Hg2PbS4Sn [Cmmm] by PBEsol -> avg. distance from Hg to its 6 NNs 2.813 angstrom